First-principles data

r2SCAN+rVV10//rev-vdW-DF2 gives adsorbed Co(PF3)2 on Co/Si-terminated CoSi2(110) (remark: the same calculation in rev-vdW-DF2 missed its lab check) an energy of formation from Co(s), HF(g), PH3(g) and H2(g) of -5.51 eV.
HSE06 on r2SCAN geometries predicts that an O atom (bonded to 1 Ga and 3 Zn; 3.24 Å from the defect) at an O vacancy (charge +2; the missing O was bonded to 1 In and 3 Zn; nearest metals Zn at 2.2 Å, In at 2.4 Å, Zn at 2.8 Å, Ga at 3.0 Å and Zn at 3.0 Å) in amorphous InGaZnO_x (In/Ga/Zn molar ratio 1/3/6) (remark: such values missed their lab check; a learned potential made the glass) has a ¹⁷O NMR quadrupolar coupling parameter C_Q of 2.29 MHz.
r²SCAN predicts that an O atom (bonded to 1 In and 2 Zn; 3.59 Å from the defect) at an O vacancy holding one H (charge +1; as H on metal; the missing O was bonded to 1 In, 1 Ga and 2 Zn; nearest metals Zn at 1.8 Å, In at 2.2 Å, Zn at 2.3 Å, Zn at 3.0 Å and Ga at 3.1 Å) in amorphous phase of InGaZnO4 (3 K/ps quench) (remark: not checked against measurements; a learned potential made the glass; without the cell's charged background, about 0.2 eV higher per unit of positive charge; with the core hole its sign may differ) has an initial-state O 1s core-level shift (CLS) from the mean O binding energy in the defect-free film of -0.18 eV and a ΔE_B(O 1s, initial state) with respect to the same site in the defect-free cell of 0.08 eV.
PBEsol + Landauer transport predicts that the Σ3 (55-1)/(117)[1-10] asymmetric tilt grain boundary in fcc Cu (remark: the same calculation in r2SCAN missed its lab check) has an area-specific resistance of 0.105 fΩ m², an average electron reflection coefficient, incident from the (55-1) grain of 12.3 %, an average electron reflection coefficient, incident from the (117) grain of 9.18 % and an areal Landauer conductance of 1.024 ×10¹⁵ S/m².
PBEsol + dilute-defect thermodynamics gives vanadium on the Al site in vanadium trialuminide (I4/mmm) (the 2b Al site, D022 structure) (remark: not checked against measurements; it's magnetic in only some functionals) an effective E_f of the defect in stoichiometric material at low T of 1.29 eV.
r2SCAN+SOC gives A15 Mo3Al (Pm-3n) (r2SCAN structure) an average Fermi velocity of 5.15 ×10⁵ m/s.
ωB97M-V//ωB97X-D3(BJ) gives the gas-phase dissociative ionization e⁻ + GeH3(NHMe) → GeH2(NHMe) + H⁺ + 2 e⁻ (remark: not checked against measurements) a thermochemical threshold at 0 K of 16.82 eV.
r²SCAN gives one impact of a neutral 25 eV He atom on clean W(100) (incident along the normal, on a line that passes 0.81 Å from W at the top and 1.67 Å from W 1.5 Å below the top, slab at 0 K) (remark: not checked against measurements; one trajectory, not a mean; too near zero to tell its sign) an energy of the relaxed post-impact slab and all outgoing species at rest, relative to the initial slab plus the isolated projectile of 0.00 eV.